Calculated properties

Compound & Space group & System & Theory & Remark & Result \\
\hline
Ge1 Ru5 Si2 & P2/m, monoclinic & biaxial ε∥ = -3%, (100) plane & RPBE & doubtful: the average over energy may be far from the value at the Fermi level itself, and can even change the other way & density of states within about 0.4 eV of the Fermi level 0.727 states/eV per atom \\
PbGa4Te7 & P-3m1 & -1.5% biaxial strain in the (0001) plane & PBE+D3(BJ) & - & density of states within about 0.4 eV of the Fermi level 0.418 states/eV per atom; energy relative to the unstrained cell 2.954 meV/atom; mean in-plane stress, positive in tension -1.073 GPa \\